transition-state theory on rev-vdW-DF2//r²SCAN+rVV10 run on clean (100)-oriented TiN surface, reaction [C4H9S]* + MoOF4 → F* + [C4H9S]MoOF3* at a full inhibitor layer of butanethiol (bound by BuSH → C4H9S* + ½ H2; 5.6 per nm²), cell footprint 1.78 nm², gas pressure set to 10 Pa (remark: not checked against measurements; from a constrained structure, not a true saddle; in the adsorbed product the ligand only bridges to the surface; its electronic state is in doubt; other bonds change too; the adsorbed precursor is ionized, so this holds only at about one per cell; the product can fall back, so it assumes a further step that takes 1 s; the reference layer relaxed to a lower form; the top may be a constrained point on the way into the layer; with estimated vibrations) finished: log10 of the net rate per site in s⁻¹ at 250 °C, ignoring competing reactions = -10.2, log10 of the net rate per site in s⁻¹ at 400 °C, ignoring competing reactions = -10.6, log10 of the net rate per site in s⁻¹ at 550 °C, ignoring competing reactions = -11.2
transition-state theory on r²SCAN+rVV10 run on amorphous Al2O3 film surface with an areal OH density of 7.2/nm², reaction PH3 → PH2* + H*, cell footprint 1.11 nm², gas pressure set to 10 Pa (remark: this method missed its lab check on sticking probabilities; includes a surface proton's move; one patch of a glass that a learned potential made; the product can fall back, so it assumes a further step that takes 1 s; the slab has a lower form; with estimated vibrations) finished: log10 of the net rate per site in s⁻¹ at 150 °C, ignoring competing reactions = -28.1, log10 of the net rate per site in s⁻¹ at 250 °C, ignoring competing reactions = -24.8, log10 of the net rate per site in s⁻¹ at 350 °C, ignoring competing reactions = -22.6, log10 of the net rate per site in s⁻¹ at 450 °C, ignoring competing reactions = -20.9